Computed values

Mo1 Se8 W3 (#187), uniaxially strained by +3% along [11-20], zero transverse strain by HSE06@PBE (remark: doubtful: the k-points may have missed a band edge, or a crossing of bands) => theoretical band-gap energy 1.33 eV
GeSi2 (C2/m), +3.6% uniaxial strain along [100] by GGA-PBEsol => average volume per atom 21.5 Å^3/atom